Computed values

zinc-blende HgSe (110), 11.1 Å slab; DFT-HSE06; calculated E_g (direct): 0.944 eV [experimental value: bulk HgSe (F-43m): band gap 0.0 eV (zero-gap material)]
L10 PdNi [P4/mmm], (110) surface, 7.5 Å film; DFT-PBEsol; specific surface energy: 2.09 J/m^2
MnZrO3 [R3c]; DFT-PBE; largest on-site spin moment: 4.348 μ_B
Y₂CeH₉ [P-3m1]; DFT-PBEsol; largest on-site spin moment: 0.825 μ_B
Pt₃SSe₅ [Cm], As_Se (site 5 of 5), 1 in every 15 substituted; DFT (LDA); density of states within about 0.4 eV of the Fermi energy: 0.246 states/eV per atom
Ti₂Nb₂CoRu₃ [Fmmm]; DFT-PBE (remark: doubtful: it includes the strain energy of another functional's geometry); alloy formation enthalpy from the P4/mmm parent compounds TiNbRu₂ and TiNbCo₂: -5.709 meV atom⁻¹
BiRuO3 [R3c]; DFT-PBEsol (remark: doubtful); density of states within about 0.4 eV of the Fermi energy: 0.626 states/eV per atom
NiAs₂, slab cut parallel to the (111) plane, approximately 10 Å thick, with Sb on the outermost As sites; DFT (LDA); electron work function: 4.55 eV
CuTe (110) [Fm-3m], 5.7 Å slab; DFT-PBE; density of states within about 0.2 eV of the Fermi energy: 0.746 states/eV per atom
Li₃Ga₂AlO₆ [C2/m]; DFT-PBEsol; E_form: -2.30 eV atom⁻¹
CoPt₃Si₄ [Pm]; AM05; density of states within about 0.4 eV of the Fermi energy: 0.255 states/eV per atom
2H-SiC [P6₃mc]; DFT-PBE; lattice parameter a: 3.092 Å; length of lattice vector c: 5.074 Å; mass per unit volume: 3.170 g/cm³; ⟨d_NN⟩: 1.893 Å; C–neighbour distance averaged over the 4 closest atoms: 1.897 Å [experimental value: a = 3.079, c = 5.053 Å (2H wurtzite, single crystal, X-ray diffraction), density 3.2 g/cm³ (2H wurtzite, single crystal, X-ray density, X-ray diffraction)]